Within RPBE on rescaled rev-vdW-DF2 geometries, a substitutional Sc impurity at a lattice site 4.0 Å beneath the (110) surface of Rh (remark: the same calculation in rev-vdW-DF2 missed its lab check on pure metals) is found to have a substitutional energy of Sc at the Rh site (μ_Sc and μ_Rh from the pure solids) of -2.14 eV.
Within r²SCAN+rVV10 on rescaled rev-vdW-DF2 geometries, a single Rh-for-Ti substitution 2.8 Å deep in the Si/Ti-terminated C54-TiSi2(131) slab (indexed with a < b < c) (remark: the same calculation in rev-vdW-DF2 missed its lab check on pure metals) is found to have a substitutional energy of Rh at the Ti site (μ_Rh and μ_Ti from the pure solids) of 0.73 eV and a segregation energy relative to the equivalent site 4.6 Å below the surface (negative if this site is favored) of 0.32 eV.
Hf in place of one N atom 0.8 Å below the N-terminated ε-TaN(10-11) surface (Hf relaxes off the site) was studied in BEEF-vdW on rescaled rev-vdW-DF2 geometries (remark: the same calculation in rev-vdW-DF2 missed its lab check on pure metals), where its replacement energy of N by Hf, with solid Hf as the Hf source and gaseous NH3 minus 3/2 H2 as the N reservoir equals 2.03 eV.
Pd in place of one Si atom 4.5 Å below the Si-terminated hexagonal MoSi2(10-11) surface was studied in r²SCAN+rVV10 on rescaled rev-vdW-DF2 geometries (remark: the same calculation in rev-vdW-DF2 missed its lab check on pure metals), where its substitutional energy of Pd at the Si site (μ_Pd and μ_Si from the pure solids) equals 1.53 eV.
substitutional Ge at the Ti site 1.1 Å below the Si/Ti-terminated Ti5Si3(0001) surface was studied in RPBE on rescaled rev-vdW-DF2 geometries (remark: the same calculation in rev-vdW-DF2 missed its lab check on pure metals), where its substitutional energy of Ge at the Ti site (μ_Ge and μ_Ti from the pure solids) equals 1.97 eV and its segregation energy relative to the equivalent site 3.8 Å below the surface (negative if this site is favored) equals -0.07 eV.
a single Pd-for-Al substitution 4.4 Å under the mixed Al–Ir termination of IrAl(110) was studied in RPBE on rescaled rev-vdW-DF2 geometries (remark: the same calculation in rev-vdW-DF2 missed its lab check on pure metals), where its substitutional energy of Pd at the Al site (μ_Pd and μ_Al from the pure solids) equals 3.04 eV.
Within BEEF-vdW on rescaled rev-vdW-DF2 geometries, substitutional C at the Ti site 0.4 Å below the Si/Ti-terminated TiSi(210) surface (axes b < c < a, C relaxes off the site) (remark: the same calculation in rev-vdW-DF2 missed its lab check on pure metals) is found to have an energy cost of replacing one titanium atom by carbon, relative to gaseous CH4 less 2 H2 and to solid titanium of 4.42 eV and a segregation energy relative to the equivalent site 5.1 Å below the surface (negative if this site is favored) of -1.33 eV.
Within PBEsol on r²SCAN geometries, Nb-for-W substitution in amorphous W50Si20N30 (sample mean, one value per site) (remark: not checked against measurements; a learned potential made the glass) is found to have a substitutional defect formation energy (bulk Nb and bulk W reservoirs) of -1.11 eV.
Within r²SCAN+rVV10 on rescaled rev-vdW-DF2 geometries, the MnP-type RhSi(011) slab with one H-for-Si substitution 2.6 Å from its Si-terminated surface (indices refer to a cell with b < a < c) (remark: the same calculation in rev-vdW-DF2 missed its lab check on pure metals) is found to have a ΔE_sub for H replacing Si, gas-phase ½ H2 and solid Si references of 2.64 eV and a segregation energy relative to the equivalent site 4.2 Å below the surface (negative if this site is favored) of 0.02 eV.